First-principles data

compound	theory	remark	log K<sub>eq</sub> at 25 °C	standard free energy of reaction (ΔG°_r, 25 °C) [kJ mol⁻¹]
aqueous equilibrium [VOCl(OH)(H2O)3]⁺ + Cl⁻ + H⁺ ⇌ [VOCl2(H2O)3]⁺ + H2O	ωB97M-V/SMD//B3LYP-D4 with 12 explicit outer waters	not checked against measurements, and ωB97M-V/SMD's mean absolute error on binding constants is 1.8 log units	-6.6	37.8